Computed values

HSE06 (partly with r2SCAN force constants) + T-matrix and Boltzmann transport predicts that a P atom occupying an O lattice site (PO) in α-alumina (defect charge -1, conc. 1E20 cm-3, w/o free-carrier scattering, directional avg.) (remark: the same calculation in r2SCAN missed its lab check on dopants that give free carriers; the defect's scattering is probably a little low) has a phonon heat conductivity at a temperature of 200 K of 45.4 W/(m K), a phonon heat conductivity at a temperature of 400 K of 20.7 W/(m K) and a phonon heat conductivity at a temperature of 600 K of 14.2 W/(m K).
hybrid DFT (HSE06) predicts that V_O defect in amorphous In-Ga oxide, In/Ga = 3/1 (180-atom supercell, sample 3, E_F at the CBM, referenced to ½O2) (remark: a learned potential made the glass; not checked against measurements) has a formation plus migration energy for long-range diffusion, from the lowest-energy site, charge state +2 of 2.98 eV.
DFT (r2SCAN) predicts that an O interstitial (O_i) in bixbyite indium oxide (q = +2, point group C1) has a mean O–O distance (defect O to 2 neighbours) of 1.446 angstrom and a total spin magnetic moment of 0 μ_B.
HISS gives a defect pair of a Ga atom occupying a Si lattice site and the Si vacancy (GaSi–VSi) in zincblende Si0.5Ge0.5 (atomically ordered alloy, net magnetization 1 μB/cell (q = -2), 0 μB/cell (q = -3)) (remark: the same atoms are lower as another defect; the pair isn't bound at some charges; such values missed their lab check) an emission FWHM at 0 K for hole capture in charge state -3 of 0.11 eV.
DFT (r2SCAN) gives an unsupported (001) film with a thickness of 0.59 nm, made of niobium arsenide (I41md) (4-atomic-layer asymmetric slab, ordered N adsorption on the Nb-terminated top side at 8.3 × 10¹⁴ atoms/cm², 300 K, conduction along the high-conductance in-plane <100> axis) (remark: not checked against measurements) a width-normalised ballistic conductance for a chemical potential shift of -0.2 eV of 6.28 G₀/nm, a width-normalised ballistic conductance for a chemical potential shift of -0.1 eV of 7.20 G₀/nm, a width-normalised ballistic conductance for a chemical potential shift of +0.1 eV of 4.61 G₀/nm and a width-normalised ballistic conductance for a chemical potential shift of +0.2 eV of 3.64 G₀/nm.
ωB97M-V/C-PCM//B3LYP-D4 gives the cleavage of the Y–O bond by HF in water for the Y(OH)2(H2O)-OY(OH)2(H2O) cluster model of Y2O3 (3 additional explicit waters, etchant concentration 1 mol/L, via initial coordination of the entering group to the metal) (remark: this method missed its lab check; the change with temperature is unreliable; the metal has fewer neighbors than in many solids, so may react far more easily than its film; the metal may hold too few waters; ωB97M-V's barriers on metals are below measured ones; forms with a further bridge, which can be much lower, were left out) a per-bond log10 TST rate (rate in s⁻¹) for 1 M etchant at T = 80 °C of 2.8.
hybrid DFT (HSE06) gives Au1 In2 (Fm-3m) (r2SCAN-optimized geometry) a Fermi velocity averaged over the Fermi surface of 14.2 ×10⁵ m/s.
DFT (r2SCAN) predicts that V_O defect in amorphous Ga-Zn oxide, Ga/Zn = 5/1 (n = 32 electron-trap sites, E_F = E_CBM) (remark: a learned potential made the glass; not checked against measurements) has a percentage of sites favoring the 0 charge state energetically of 78 % and a percentage of sites favoring the +2 charge state energetically of 22 %.
hybrid DFT (HSE06) predicts that a defect pair of an Al atom occupying a Zn lattice site and a N atom occupying an O lattice site (AlZn–NO) in IGZO (P2/m) (Ga and Zn ordered in rows, charge +1, spin 1/2, on the O site with 2 Ga and 2 Zn at a mean 2.03 Å, about Cs symmetry, nucleus: Al with 4 O at 1.79 to 2.22 Å and 1 N at 1.91 Å, part of the defect, 1.91 Å from the atom with the most spin) has a ²⁷Al nuclear quadrupole coupling constant (NQCC) of 6.42 MHz, a nuclear quadrupole coupling asymmetry η of 0.24, a local spin population from Voronoi analysis of -0.005 electrons, a s contribution to the site's PAW-sphere spin magnetisation of -0.004 electrons, a l = 1 component of the spin population in the atom's PAW sphere of -0.005 electrons and an atomic d spin population ρ_d (PAW sphere) of 0.001 electrons.
LAK + Landauer transport predicts that the bcc W(110) / 7 atomic planes of N-terminated rock-salt TiN(111) / bcc W(110) junction (listed from the bottom up, matched at 10:9:10 surface cells, strained by up to 1.3%, close-packed rows parallel) (remark: the same calculation in r2SCAN missed its lab check on sharp joins of pure metals; an idealized interface) has a specific resistance (resistance × area) of 2.45 fΩ m², a mean probability of electron backscattering at the interface of 63.5 % and an areal Landauer conductance of 0.2593 ×10¹⁵ S/m².
binary-encounter-Bethe (BEB) theory on Hartree-Fock orbitals with an ωB97M-V threshold gives gaseous HfCp2(OMe)2 (name: bis(cyclopentadienyl)dimethoxohafnium) (remark: not checked against measurements; Hartree-Fock's electronic state may differ from DFT's) a total electron ionization cross section at 70 eV of 33.4 Å², a total electron ionization cross section at 100 eV of 32.9 Å², a total electron ionization cross section at 200 eV of 26.5 Å², a total electron ionization cross section at 500 eV of 15.7 Å² and a total electron ionization cross section at 1000 eV of 9.57 Å².
HSE06 on r2SCAN geometries gives an extra Na atom in amorphous sp²-bonded BN (charge +1, Fermi level at mid-gap, mean over cells' lowest sites) (remark: not checked against measurements; the glass is a bond-switching model; the glass settled further in some cells) an insertion energy relative to an isolated Na atom of -2.63 eV.
DFT (PBEsol) predicts that LaScO3 perovskite (pseudomorphic (001) layer, in-plane strain ε_xx = ε_yy = +3%, P21/m, pseudocubic axes b ≥ a, one domain, constant-strain conditions at 0 K) (remark: not checked against measurements) has an out-of-plane ε_r between E = −1 and +1 MV/cm of 29.2, an out-of-plane polarization change ΔP_⊥ under an applied field of 1 MV/cm of 2.50 μC/cm2 and an energy density ∫E dP on charging to 1 MV/cm along the surface normal of 1.25 J/cm³.
B2GP-PLYP-D3(BJ)//ωB97X-D3(BJ) gives Br-atom loss on electron ionization of gaseous PdBr2 (products: PdBr⁺ + Br + 2 e⁻) (remark: not checked against measurements; includes a large, rough spin-orbit shift) a thermochemical threshold at 0 K of 11.28 eV.
ωB97M-V//PBE0-D3(BJ) predicts that the gas-phase reaction Si(NH2)(NMe2)3 → Si(NH2)(NMe2)2 + NMe2 (remark: not checked against measurements) has a BDE_298 of 421.2 kJ/mol, a Gibbs energy change on reaction at 298 K and 1 bar of 357 kJ/mol, a Gibbs energy change on reaction at 500 K and 1 bar of 313 kJ/mol and a Gibbs energy change on reaction at 700 K and 1 bar of 270 kJ/mol.
ωB97X-D3(BJ) predicts that gaseous LaH2(OH)⁺ (doublet, rearranged, cation of: dihydrido(hydroxo)lanthanum) has a charge on the La atom from Hirshfeld population analysis (HPA) of 1.14 e and a La Hirshfeld spin population of 0.91.